Computed values

[Ce(C2O4)(OH)(H2O)4](aq), distorted capped trigonal prismatic, doublet, ligand bound by 2 carboxyl O; ligand, in any protonation state: oxalate; ωB97M-V/SMD//B3LYP-D4 with no outer waters (remark: a structure keeps a stray imaginary mode); E(HOMO) -8.291 eV; LUMO eigenvalue (state may have diffuse character) 0.395 eV; continuum solvation free energy ΔG_solv -425.6 kJ mol⁻¹; magnitude of the dipole moment 33.25 D
wurtzite ZnO (P63mc), N on O's site next to a vacancy of Zn, in its lowest form at each charge; DD-r²SCAN (remark: not checked against measurements); lowest diagonal component of the elastic dipole tensor in its principal axes, for charge state +1 and a Fermi level at the valence band edge (positive if it swells the crystal) 11.4 eV; P2 (principal elastic dipole components ordered P1 ≤ P2 ≤ P3, positive = expansive), q = +1, EF = E_VBM 12.3 eV; elastic dipole tensor, max. principal value (q = +1, EF at VBM, > 0 for expansion) 14.7 eV
alpha-quartz silicon(IV) oxide, N_O–Al_Si pair, charge +1, spin 1/2, about C1 symmetry, nucleus: N with 1 O at 1.34 Å, 1 Si at 1.82 Å and 1 Al at 1.92 Å, part of the defect and with the most spin; PBEsol on HSE06 geometries (remark: the sign means little, as η is near 1); ¹⁴N quadrupole coupling constant e²qQ/h -4.88 MHz
gaseous GaCl(OMe), name: chloro(methoxo)gallium; ωB97M-V//ωB97X-D3(BJ); Ga 4s AO contribution to the ionized MO (vertical ionization) 39 %; O 2p AO contribution to the ionized MO (vertical ionization) 18 %; Cl 3p AO contribution to the ionized MO (vertical ionization) 18 %; Ga 4p AO contribution to the ionized MO (vertical ionization) 16 %; hole-orbital weight outside the occupied free-atom shells (vertical ionization) 6 %; root-mean-square radius of the orbital emptied on vertical ionisation 1.9 angstrom
formation of PtHCl2I(CO)2 from PtCl2(CO)2 and HI by gas-phase oxidative addition; ωB97M-V//ωB97X-D3(BJ); Eckart tunneling correction factor for the highest transition state at 100 °C 1.1; Eckart tunneling correction factor for the highest transition state at 200 °C 1; Eckart tunneling correction factor for the highest transition state at 300 °C 1; Eckart tunneling correction factor for the highest transition state at 400 °C 1
an isolated pair of neutral Be and Mg atoms, lowest electronic state found, spin-unrestricted; scalar-relativistic r²SCAN; spin-squared expectation value ⟨S²⟩ at 1.2 Å 2.20; spin-squared expectation value ⟨S²⟩ at 1.3 Å 2.19; spin-squared expectation value ⟨S²⟩ at 1.4 Å 2.17; spin-squared expectation value ⟨S²⟩ at 1.5 Å 2.15; spin-squared expectation value ⟨S²⟩ at 1.6 Å 2.03; spin-squared expectation value ⟨S²⟩ at 1.8 Å 2.04
rutile TiO2 with 2 Sc for Ti and 1 O vacancy in 8 formula units, lowest arrangement found, (001) film at +2% biaxial strain, space group Imm2, the ideal rutile cell's axes a ≤ b, single domain at 0 K and fixed strain; r²SCAN+rVV10 with PBEsol's Born charges and ε∞ (remark: this method missed its lab check; undoped rutile TiO2 comes out much too soft); smallest principal component of the static permittivity tensor 17.3; middle eigenvalue of ε_static 38.1; highest principal value of the static permittivity tensor 85.0
m-Hf0.5Zr0.5O2 (100) slab in vacuum (P21/c, 4 cation layers), alternating Hf and Zr planes, bare surfaces; PBEsol on r²SCAN+rVV10 geometries (remark: not checked against measurements); surface formation energy (mean of both faces) 1.69 J m-2; energy above the bulk monoclinic (P21/c) polymorph 723.8 meV per cation; size of the vacuum-level shift from one face to the other 0.00 eV
gaseous ZnEt2(OMe2), name: (dimethyl ether)diethylzinc; PBE0-D3(BJ)//ωB97X-D3(BJ) (remark: not checked against measurements); vertical ionization energy 7.84 eV; adiabatic ionization potential 7.16 eV
amorphous In-Ga-Zn oxide (In:Ga:Zn = 3:1:2), Zn atom (neighbours O at 1.92, 1.93, 2.01 and 2.07 Å; nearest metal Ga at 3.07 Å; 2.28 Å from the defect) at interstitial H (charge +1; as a hydroxyl; nearest metals Zn at 2.3 Å, Ga at 2.4 Å, Zn at 2.7 Å, In at 2.8 Å and Ga at 2.9 Å); LAK ΔSCF on r²SCAN geometries (remark: not checked against measurements; a learned potential made the glass; without the cell's charged background, about 0.2 eV higher per unit of positive charge); zinc 2p core-level binding energy minus its mean value in the film without defects 0.53 eV
a-InGaZnO4 (cooling rate 3 K/ps), Ga atom (bonded to 5 O at 1.85 to 2.22 Å), sample 2, generated by quenching, no defect introduced; DFT (r2SCAN) (remark: such values missed their lab check; a learned potential made the glass); C_Q(⁷¹Ga) -17.6 MHz; EFG asymmetry parameter η 0.56
gas-phase reaction [InH2(NEt2)]2 → 2 InH2(NEt2); a collision-limit estimate on CCSD(T)//PBE0-D3(BJ) (remark: not checked against measurements); log10 k∞ (s⁻¹), upper bound, 200 °C -2.0; log10 k∞ (s⁻¹), upper bound, 300 °C 2.0; log10 k∞ (s⁻¹), upper bound, 400 °C 4.8
gaseous NF2Br, name: bromodifluoroamine; ωB97M-V//ωB97X-D3(BJ); Br 4p AO contribution to the ionized MO (vertical ionization) 60 %; N 2p AO contribution to the ionized MO (vertical ionization) 20 %; F 2p AO contribution to the ionized MO (vertical ionization) 12 %; N 2s AO contribution to the ionized MO (vertical ionization) 7 %; root-mean-square radius of the orbital emptied on vertical ionisation 1.6 angstrom
isolated P⁰–Co⁰ atom pair, lowest state found, referenced to the free atoms; scalar-relativistic PBE0 (remark: not checked against measurements); interaction energy at a separation of 1.1 Å 32.74 eV; interaction energy at a separation of 1.2 Å 20.08 eV; interaction energy at a separation of 1.3 Å 11.84 eV; interaction energy at a separation of 1.4 Å 6.523 eV; interaction energy at a separation of 1.5 Å 3.136 eV; interaction energy at a separation of 1.6 Å 0.868 eV
polar orthorhombic HfO2 (space group Pca2_1) with 6.25% of the cations replaced by Al and 6.25% by V, zero pressure, one Hf28Al2V2O64 SQS; DFT (r2SCAN) (remark: not checked against measurements); a-axis lattice parameter 5.326 angstrom; cell parameter b 4.970 angstrom; lattice constant c 5.045 angstrom
β-Ga₂O₃, technetium substituting for gallium, on Ga bonded to 4 O at 1.84 Å on average, magnetization 1 μB per cell at charge +3 and 2 μB per cell at charge +2, not the lowest-energy form at charge +2; HISS; configuration-coordinate difference ΔQ between the q = +3 and q = +2 equilibrium geometries 2.18 amu^½ Å; largest atomic displacement between the +3 and +2 charge states 0.09 angstrom
gaseous Se(NMe2)2, name: bis(dimethylamido)selenium; binary-encounter-Bethe (BEB) theory on Hartree-Fock orbitals with an ωB97M-V threshold (remark: not checked against measurements); ⟨σ_ion v⟩ for Maxwellian electrons at kT_e = 2 eV 8.3e-16 m³/s; ⟨σ_ion v⟩ for Maxwellian electrons at kT_e = 3 eV 5.2e-15 m³/s; ⟨σ_ion v⟩ for Maxwellian electrons at kT_e = 5 eV 2.9e-14 m³/s; ⟨σ_ion v⟩ for Maxwellian electrons at kT_e = 10 eV 1.4e-13 m³/s
monoclinic hafnium(IV) oxide, Mo_Hf, charge -1, spin 3/2, about C1 symmetry, nucleus: O with 3 Hf at 2.12 to 2.24 Å and 1 Mo at 2.23 Å, 2.23 Å from the atom with the most spin; PBEsol on HSE06 geometries; isotropic part of the ¹⁷O hyperfine tensor -3.63 MHz; anisotropic ¹⁷O hyperfine coupling constant b (A∥ = a + 2b) 1.33 MHz; oxygen-17 quadrupole coupling constant (QCC) -0.93 MHz; spin density integrated over the atom's Voronoi cell 0.069 electrons
monoclinic zirconium(IV) oxide, Ga_Zr, charge -1, defect conc. 1E20 cm-3, w/o free-carrier scattering; r²SCAN + T-matrix and Boltzmann transport (remark: this method missed its lab check on dopants that give free carriers; the defect's scattering is probably a little low; the host's anharmonic force constants fit less well than usual); average inverse relaxation time for phonon-defect scattering at 1.5 THz (force-constant change ΔK only) 2.0 ns⁻¹; average inverse relaxation time for phonon-defect scattering at 2 THz (force-constant change ΔK only) 8.4 ns⁻¹; average inverse relaxation time for phonon-defect scattering at 3 THz (force-constant change ΔK only) 91 ns⁻¹; average inverse relaxation time for phonon-defect scattering at 4 THz (force-constant change ΔK only) 97 ns⁻¹; average inverse relaxation time for phonon-defect scattering at 6 THz (force-constant change ΔK only) 84 ns⁻¹; average inverse relaxation time for phonon-defect scattering at 8 THz (force-constant change ΔK only) 120 ns⁻¹
the gas-phase dissociative ionization e⁻ + EtCOOH → CH2C(O)OH + CH3⁺ + 2 e⁻, parent molecule: propionic acid; B2GP-PLYP-D3(BJ)//ωB97X-D3(BJ) (remark: this method's mean absolute error is over its lab check's limit); thermodynamic threshold energy at 0 K 13.36 eV
perovskite SrHfO3 with 1 Hf for Sr and 1 Sr vacancy in 8 formula units, lowest arrangement found, stress-free, space group Pmm2, pseudocubic axes a ≤ b ≤ c; PBEsol on r²SCAN+rVV10 geometries (remark: not checked against measurements); average a-axis dynamical effective charge of strontium 2.39 e; average Born dynamical charge of Sr along b 2.53 e; Born effective charge along c averaged over all Sr ions 2.64 e; average a-axis dynamical effective charge of hafnium 5.75 e; average Born dynamical charge of Hf along b 5.37 e; Born effective charge along c averaged over all Hf ions 5.26 e
native oxide of tungsten, modeled as amorphous WO3 with 4.1 OH per nm², reaction [C4H9O3P]H* + Ru(EtCp)2 → [C4H9O3P]Ru(EtCp)* + EtCpH (Ru(EtCp)2 = bis(ethylcyclopentadienyl)ruthenium) at a full inhibitor layer of butylphosphonic acid (bound by BuPO3H2 + OH* → PC4H10O3* + H2O; 1.4 per nm²), cell footprint 1.46 nm², gas pressure set to 10 Pa; transition-state theory on HSE06-D3(BJ)//r²SCAN+rVV10 (remark: not checked against measurements; its electronic state is in doubt; may be too low, as electrons probably enter the slab's coarsely sampled conduction band; one patch of a glass that a learned potential made; with estimated vibrations); log10(k/s⁻¹) from the adsorbed state at 250 °C -16.0
gas-phase negative ion formation via e⁻ + NbF5 → NbF4⁻ + F; CCSD(T)//ωB97X-D3(BJ) (remark: not checked against measurements); thermodynamic threshold energy at 0 K 3.60 eV
the gas-phase ion-pair formation e⁻ + BCl(NMe3) → BCl⁻ + NMe3⁺ + e⁻; ωB97M-V//ωB97X-D3(BJ) (remark: not checked against measurements); thermodynamic threshold energy at 0 K 8.36 eV
the gas-phase reaction PF5 → PF4 + F; a collision-limit estimate on CCSD(T)//PBE0-D3(BJ) (remark: not checked against measurements); log10 k∞ (s⁻¹), upper bound, 200 °C -42.6; log10 k∞ (s⁻¹), upper bound, 300 °C -32.0; log10 k∞ (s⁻¹), upper bound, 400 °C -24.5
gas-phase ligand-exchange reaction TiBr4 + Al(CH3)3 → Ti(CH3)Br3 + Al(CH3)2Br; r²SCAN-D4//ωB97X-D3(BJ) (remark: not checked against measurements); singlet TS enthalpy at 298 K with respect to the isolated reactants (step 1 of 2) -8.8 kJ mol⁻¹
dissociation of adsorbed Al(CH2CHCH2)(N(CH3)2) into adsorbed Al(CH2CHCH2) and adsorbed N(CH3)2 on Al/Ir-terminated IrAl(110); rev-vdW-DF2; transition-state Al–N bond length for the bond being broken 2.59 angstrom; magnitude of the imaginary frequency at the transition state in the rigid-slab approximation 174 cm^-1; net QTAIM charge on the adsorbate in the transition state 0.60 e; ZPE(TS) − ZPE(reactant state) -0.04 eV
carbon (Fd-3m), Si_C–N_C pair, global-minimum configuration found for each charge state; hybrid DFT (HSE06); charge-state -1 relaxation volume, Fermi level pinned to the valence band edge 10.3 Å³; defect relaxation volume in charge state -1 at EF = E_CBM 9.5 Å³; minimum dE_f/dε over defect orientations for biaxial tensile strain in the (001) plane, q = -1, EF at the VBM -662 meV/%; largest (most positive) strain derivative of the formation energy among defect orientations, (001) biaxial tension, charge state -1, Fermi level at the valence band maximum -279 meV/%; minimum ∂E_form/∂ε over orientations, uniaxial tension along [110] with lateral relaxation, charge state -1, Fermi level at Ev -455 meV/%; formation energy change per unit tensile strain under [110] uniaxial stress, highest value over orientations, q = -1, EF at the valence band maximum -83 meV/%
Al-terminated RuAl(100) with an adlayer of C2H5, surface cell area 1.07 nm²; r²SCAN+rVV10//rev-vdW-DF2 (remark: not checked against measurements); mean formation energy per adsorbate at 0.9 per nm², against CH4(g) and H2(g) 0.96 eV; mean formation energy per adsorbate at 2.8 per nm², against CH4(g) and H2(g) 0.96 eV; mean formation energy per adsorbate at 3.7 per nm², against CH4(g) and H2(g) 0.96 eV; mean formation energy per adsorbate at 4.7 per nm², against CH4(g) and H2(g) 0.99 eV; mean formation energy per adsorbate at 5.6 per nm², against CH4(g) and H2(g) 1.04 eV; mean formation energy per adsorbate at 6.5 per nm², against CH4(g) and H2(g) 1.19 eV
AlCl3 on 4H-SiC(000-1) terminated by one H atom per surface C atom, non-dissociative adsorption, θ = 1.02 nm⁻²; ωB97M-V//r²SCAN+rVV10 (remark: not checked against measurements); adsorption energy E_ads, with ½ E(Al2Cl6) as the adsorbate reference 0.16 eV
bixbyite-structure In2O3(111) fluorinated to 3.4 F per nm², reaction In(NMe2)* + F* + HNMe2(g) → In(NMe2)2* + HF(g) at a top In atom (originally bonded to 3 O and 3 F), 1.78 nm² surface cell; rev-vdW-DF2//r²SCAN+rVV10 (remark: not checked against measurements; a state may be metastable); reaction energy of ligand uptake 1.10 eV
K atom adsorbed on free-standing graphene containing a divacancy with 4 N-for-C substitutions around its edge; r²SCAN+rVV10 (remark: this method missed its lab check); binding energy at the global-minimum site with respect to the free atom, positive if bound 3.44 eV; saddle-point energy for permeation relative to the free atom 0.89 eV; energy relative to bulk K at its deepest site -2.52 eV; ETS for penetration vs. bulk K 1.81 eV; energy at the global minimum site vs. adatom on the pristine sheet -1.98 eV; ETS for penetration vs. adatom on the pristine sheet 2.35 eV